With r²SCAN, we obtain for ErPS (space group Pnma) (remark: 4f moments left out) a net magnetization of 0.00 μB/atom.

With r2SCAN+rVV10, we obtain for TlBO3 (space group C2/c, no. 15) a net magnetization of 0.00 μB/atom.

With r2SCAN+rVV10, we obtain for InTiSeBr5 (space group P2, no. 3) a net magnetization of 0.00 μB/atom.

With DFT-LDA, we obtain for Pt2PbSn2 (space group P63/mmc, no. 194) a net magnetization of 0.00 μB/atom.

Calculations on Cs2RbYF6 (space group Fm-3m, no. 225) with r²SCAN yield a net magnetization of 0.00 μB/atom.

With r²SCAN, we obtain for ScAu2Sn (space group Fm-3m, no. 225) a net magnetization of 0.00 μB/atom.

Calculations on Rb3Cd2Br2F5 (space group I4/mmm, no. 139) with r²SCAN yield a net magnetization of 0.00 μB/atom.

Calculations on Ni6InSb (space group P4/mmm) with r²SCAN (remark: the magnetic order is undecided) yield a net magnetization of 0.03 μB/atom.

Calculations on half-Heusler YPdBi (space group F-43m) with r2SCAN+rVV10 yield a net magnetization of 0.00 μB/atom.

With r2SCAN+rVV10, we obtain for SrLaBiTe (space group P4/mmm, no. 123) a net magnetization of 0.00 μB/atom.

With r2SCANh, we obtain for rock-salt MnO (space group Fm-3m) a net magnetization of 0.00 μB/atom.

With r²SCAN, we obtain for MgRh2Sn3 (space group R3m, no. 160) a net magnetization of 0.00 μB/atom.